Simulation summary

Formula; Symmetry; Method; Remark; Result; measured
Pd₃GaSb; P2₁/m; DFT (r2SCAN); -; "mean Bader basin volume V_Bader of Pd 17.9 Å3; mean Bader basin volume V_Bader of Ga 14.0 Å3; mean Bader basin volume V_Bader of Sb 19.8 Å3"; -
Y4CS; P2/m; DFT (r2SCAN); -; "yttrium 4d occupation number per atom 2.0; occupied Y 4d band center relative to the Fermi level -1.98 eV; carbon 2p occupation number per atom 3.3; occupied C 2p band center relative to the Fermi level -2.30 eV; sulfur 3p occupation number per atom 4.6; occupied S 3p band center relative to the Fermi level -5.12 eV"; -
Na2Cd3Br8; C2/m; r2SCAN + spin-orbit coupling; -; "VB spin splitting 0.00 meV; VB spin-splitting coefficient α 0.00 eV Å; spin-splitting energy ΔE (CB) 0.00 meV; conduction-band spin-splitting coefficient α 0.00 eV Å"; -
Ta₃WMo₄; P4/mmm; DFT (r2SCAN); -; "unscreened plasma frequency 7.09 eV; root mean square (RMS) electron velocity on the Fermi surface 8.27 ×10⁵ m/s; bulk resistivity × electron mean free path 8.58 ×10⁻¹⁶ Ω m²; minimum plasma energy ħω_p 6.30 eV; maximum Drude plasma frequency 7.46 eV; ρ_0λ along the best axis 7.78 ×10⁻¹⁶ Ω m²"; -
Ca₂MgAl; Fm-3m; DFT (r2SCAN); -; "colour parameter L* 83; CIELAB a* (+ red, − green) -2; CIELAB b* -3; C* value in CIELAB color space 4"; -
Fe₄IrAl₅; Pmmm; DFT (r2SCAN); -; "elastic stiffness constant C11 255 GPa; elastic stiffness constant C12 121 GPa; elastic stiffness constant C13 81.0 GPa; elastic stiffness constant C22 150 GPa; elastic stiffness constant C23 120 GPa; elastic stiffness constant C33 340 GPa"; -
Ag₂FeAlO₄; P-3m1; r2SCAN+U; -; "silver 4d occupation number per atom 9.7; Ag 4d-band center vs. VBM (occupied states) -3.36 eV; iron 3d occupation number per atom 5.6; Fe 3d-band center vs. VBM (occupied states) -6.10 eV; aluminum 3p occupation number per atom 0.7; Al 3p-band center vs. VBM (occupied states) -4.72 eV"; -
C₁₄H₁₅N₃OS; P2₁; r2SCAN+rVV10; -; "nearest-neighbour C–H distance 1.08 Å; nearest-neighbour C–O distance 1.24 Å; nearest-neighbour C–N distance 1.34 Å; shortest C–C distance 1.37 Å; nearest-neighbour C–S distance 1.71 Å"; -
CaAgZnGa₂; I-4m2; DFT (r2SCAN); -; V/N 19.7 Å^3/atom; -
Li₂Mg₂PdCuSn₂; P-4m2; DFT (r2SCAN); -; "mean Bader basin volume V_Bader of Li 3.5 Å3; mean Bader basin volume V_Bader of Mg 6.5 Å3; mean Bader basin volume V_Bader of Pd 28.1 Å3; mean Bader basin volume V_Bader of Cu 21.7 Å3; mean Bader basin volume V_Bader of Sn 31.5 Å3"; -
C₄H₉Br₂NO₂; P2₁2₁2₁; r2SCAN + spin-orbit coupling; -; "VB spin splitting 2 meV; spin-splitting energy ΔE (CB) 1 meV"; -
Au₂S; P4/nmm; r2SCAN+rVV10; -; "elastic stiffness constant C11 92.6 GPa; elastic stiffness constant C12 38.7 GPa; elastic stiffness constant C13 22.2 GPa; elastic stiffness constant C33 31.6 GPa; elastic stiffness constant C44 3.8 GPa; elastic stiffness constant C66 39.3 GPa"; -
Zr6ZnGa; P4/mmm; DFT (r2SCAN); -; incompressibility 100 GPa; -
Sc₂Zr₅In; Amm2; DFT (r2SCAN); -; "principal EFG component V_zz at the In site 1.61 ×10²¹ V/m²; asymmetry parameter of the electric field gradient at In 0.24; In NQCC (absolute value) 30.1 MHz; highest nuclear quadrupole resonance frequency of indium 4.99 MHz"; -
Ca₄AsNSe; I4mm; DFT (r2SCAN); -; energy separation ΔE to the next valence band 0.00 eV; -
Rb₂BaCd₂Se₄; C2/m; r2SCAN+rVV10; -; "electron effective mass along [010] 0.22 m_e; effective mass of electrons at an angle of 10° to the crystallographic a axis 0.27 m_e; m_e* at 10° from the ab-plane normal 0.29 m_e"; -
Ca₇RuN₆; Pbcn; DFT (r2SCAN); -; "hull distance 100 meV/atom; cohesive energy of the solid 4.34 eV per atom; volumetric mass density 3.46 g/cm3"; -
BaCu₂Al; R-3m; DFT (r2SCAN); metallic, and in good metals electrons carry most of the heat; "electronic thermal conductivity from the Wiedemann–Franz law at 300 K 42 W/(m·K); K/μ 2.35; longitudinal speed of sound 4.01 km/s; shear wave velocity 2.09 km/s; average sound velocity 2.34 km/s; Θ_D 245 K; κ_ph,min 0.56 W/(m·K)"; -
Na₂SiO₂(OH)₂·5H₂O; P2₁; r2SCAN+rVV10; -; "modulus of rigidity (G) 17.3 GPa; modulus of elasticity 45.0 GPa; Poisson coefficient 0.30; volumetric mass density 1.92 g/cm3; incompressibility K 37.8 GPa; universal anisotropy 0.10"; Na2SiO3(H2O)6 (phase not stated): density 1.807 g/cm³
Ag₂MnGeSe₄; Pmn2₁; r2SCAN+rVV10 shifted to the HSE06 gap; -; "long-wavelength index of refraction 2.70; optical dielectric constant 7.30; n(589 nm) 2.98; Δn (long-wavelength limit) 0.095; optical anisotropy Δn (589 nm) 0.483; threshold energy for direct absorption of 1 per micrometer 1.46 eV"; -
La₄GeCBi; Cmcm; DFT (r2SCAN); -; magnetic moment per atom 0.05 μ_B/atom; -
Li₃AuS₂; Ibam; DFT (r2SCAN); -; "principal EFG component V_zz at the S site 9.68 ×10²¹ V/m²; asymmetry parameter of the electric field gradient at S 0.04; S NQCC (absolute value) 16.2 MHz; highest nuclear quadrupole resonance frequency of sulfur 8.12 MHz"; -
UZrS₄; C2/m; hybrid DFT (HSE06); -; computed bandgap 1.58 eV; -
ScMg₂Au; Cmcm; DFT (r2SCAN); -; "optical absorption per unit volume of a small spherical particle in water between 400 and 700 nm 26 μm²/μm³; optical absorption per unit volume of a small spherical particle in water between 700 and 1350 nm 4.1 μm²/μm³"; -
Lu₆Cu₂₃; Fm-3m; DFT (r2SCAN); -; "average partial charge on lutetium by Bader partitioning 1.48 e; average partial charge on copper by Bader partitioning -0.39 e"; -
K₂CeI₂Cl₄; C2/m; r2SCAN+rVV10; -; "principal EFG component V_zz at the K site 0.30 ×10²¹ V/m²; asymmetry parameter of the electric field gradient at K 0.14; K NQCC (absolute value) 0.434 MHz; highest nuclear quadrupole resonance frequency of potassium 0.218 MHz; principal EFG component V_zz at the Ce site 9.06 ×10²¹ V/m²; asymmetry parameter of the electric field gradient at Ce 0.46"; -
Tb₂Au₂In; P4/mbm; DFT (r2SCAN); -; "colour parameter L* 75; CIELAB a* (+ red, − green) 10; CIELAB b* 1; C* value in CIELAB color space 10"; -
LaIn2AlS6; C2/c; r2SCAN+rVV10; -; V/N 24.9 Å^3/atom; -
Tl4SnTe3; I4/mcm; r2SCAN+rVV10; -; "in-plane (ab) hole effective mass 0.27 m_e; hole effective mass along the c axis 0.19 m_e"; -
Ti3Te2; I4/mmm; r2SCAN+rVV10; -; "principal EFG component V_zz at the Te site 0.95 ×10²¹ V/m²; asymmetry parameter of the electric field gradient at Te 0.12"; -
Sr₅La₅CuNi₄O₂₀; P1; r2SCAN+U; -; "lanthanum 5d occupation number per atom 1.2; occupied La 5d band center relative to the Fermi level -2.99 eV; lanthanum 4f occupation number per atom 0.2; occupied La 4f band center relative to the Fermi level -2.17 eV; copper 3d occupation number per atom 9.0; occupied Cu 3d band center relative to the Fermi level -4.67 eV"; -
HgGaTeCl; P3m1; r2SCAN + spin-orbit coupling; -; r²SCAN bandgap including SOC 1.91 eV; -